baddeleyite (ZrO2), La–Ge complex (La_{Zr}–Ge_{Zr}), charge -1, atom: Ge with 6 O at 1.83 to 2.04 Å, part of the defect; PBEsol ΔSCF on r2SCAN geometries (remark: such values missed their lab check); core-level Ge 2p binding-energy shift (relative to Ge on Zr's site at charge 0) -0.24 eV
bilayer of GaSe-type Ga2SeTe (Se-Ga-Ga-Te from the bottom) on GaSe-type Ga2SeTe (Te-Ga-Ga-Se from the bottom) sliding from AbbA BaaB to AbbA CbbC stacking, sites lettered from the bottom, anions in capitals; r2SCAN+rVV10 (remark: not checked against measurements); lattice constant (fixed at the lone layer's) 3.914 Å; magnitude of the electrostatic potential step across a lone GaSe-type Ga2SeTe layer on this lattice 0.357 V; interlayer binding energy (in AbbA CbbC stacking) 14.91 meV/Å²; sliding barrier (out of AbbA CbbC stacking) 20.25 meV per unit cell; sliding barrier per area (out of AbbA CbbC stacking) 1.526 meV/Å²; sliding barrier (out of AbbA BaaB stacking) 15.38 meV per unit cell
RhSi [Pnma], P at an interstitial site (P_{i}), another low site, P takes a site of Si and pushes that atom out, P next to 6 Rh and 1 Si, host Si displaced off the lattice sites, 0.21 Å from the nearest ideal Si site; r2SCAN; shortest P-Rh distance 2.33 Å; shortest P-Si distance 2.43 Å
a-GeSe2, one triplet O2 molecule; transition-state theory on r2SCAN on r2SCAN+rVV10 geometries (remark: not checked against measurements; a learned potential made the glass; the search can miss sites where the gas takes an electron or reacts; uncertain by an order of magnitude or more; a real film may be far more permeable; in some cells the top is approximate, as no saddle converged); log10 of the permeability in mol/(m s Pa) (dilute gas, 25 °C, median over 5 cells) -25.5; log10 of the permeability in mol/(m s Pa) (dilute gas, 200 °C, median over 5 cells) -21.4; log10 of the permeability in mol/(m s Pa) (dilute gas, 400 °C, median over 5 cells) -19.3
atomic Si adsorbed on Si-terminated PtSi(011) (axes b < a < c) precovered with 15.8 Si per nm², 1.58 nm² cell; rev-vdW-DF2 (remark: this method missed its lab check on clean surfaces; the search may have missed a lower arrangement of the layer); formation energy (against SiH4(g) and H2(g)) 0.16 eV; change in adsorption energy from the clean surface (positive if weaker) 0.12 eV
alpha-Al2O3 [R-3c], Se replacing O (Se_{O}), charge +4, Se relaxed off the site, like an interstitial beside a vacancy, no free-carrier scattering, 1e20 defects/cm³; PBEsol (partly with r2SCAN force constants) + T-matrix and Boltzmann transport (remark: the same calculation in r2SCAN missed its lab check on dopants that give free carriers); mean phonon-defect scattering rate from the mass change alone (2 THz) 0.53 ns⁻¹; mean phonon-defect scattering rate from the mass change alone (3 THz) 3.8 ns⁻¹; mean phonon-defect scattering rate from the mass change alone (4 THz) 25 ns⁻¹; mean phonon-defect scattering rate from the mass change alone (6 THz) 130 ns⁻¹; mean phonon-defect scattering rate from the mass change alone (8 THz) 63 ns⁻¹; mean phonon-defect scattering rate from the mass change alone (12 THz) 30 ns⁻¹
TiN(001)/m-HfO2(010)/TiN(001) stack, added Mg atom (bonded to 5 O at 1.92 to 2.38 Å; 3.2 Å into the monoclinic HfO2(010) from the electrode's outer plane) at Mg on Hf's site (3.2 Å into the monoclinic HfO2(010) from the electrode's outer plane) in a stack; LAK ΔSCF on r2SCAN geometries (remark: atoms' shifts narrowly missed their lab check; one small model of the interface; the stack has a lower, rebuilt form; the oxide's binding energies are probably too high); core-level Mg 2p binding energy (from the Fermi level, calibrated to one measured line) 51.01 eV
Si2CN4 [Aea2], Pb replacing Si (Pb_{Si}); HSE06 (remark: this charge state isn't settled); distance from the Pb atom to its nearest neighbour, N (charge 0) 2.06 Å; displacement of the Pb atom from the lattice site (charge 0) 0.35 Å; distance from the Pb atom to its nearest neighbour, N (charge -2) 2.29 Å; displacement of the Pb atom from the lattice site (charge -2) 0.93 Å
ZnO, In–Ag complex (In_{Zn}–Ag_{Zn}), in its lowest form at each charge; HSE06 (remark: its two charges lie on unlike sites or axes; not checked against measurements); transition level above valence band (+1/0) 0.77 eV; pressure coefficient of the transition level's height above the valence band (+1/0) 1 meV/GPa; pressure coefficient of the transition level's depth below the conduction band (+1/0) 15 meV/GPa
SiH3 adsorbed on Si-terminated NiSi2(111) precovered with 15.6 Ni per nm², 1.15 nm² cell; rev-vdW-DF2; shortest bond from adsorbate Si to surface Ni 2.30 Å; shortest bond from adsorbate Si to surface Si 2.92 Å; shortest bond from adsorbate H to surface Ni 1.72 Å; Si-H bond length within the adsorbate 1.60 Å
amorphous In-Ga-Zn-O (In:Ga:Zn = 1:1:4), O atom (neighbours Ga at 1.81 Å (which has 4 O), Zn at 1.86 Å (4 O), Zn at 1.93 Å (4 O)), defect-free, quenched sample 6; r2SCAN (remark: not checked against measurements; a learned potential made the glass); initial-state O 1s binding-energy shift (relative to its element's mean in the defect-free film) -0.05 eV
Cu2Al3 [P-3m1], free-standing 1.16 nm diameter [2-1-10] nanowire, 30 atoms per repeat, as Al18Cu12, 300 K, current along the wire; PBEsol on rescaled r2SCAN geometries (remark: not checked against measurements; functionals differ widely on its moments); ballistic conductance 7.64 G₀; ballistic conductance per cross-sectional area 0.557 ×10¹⁵ S/m²; ratio to the bulk's ballistic conductance per area 0.961; ratio to the bulk's conductivity (at the same constant relaxation time) 0.604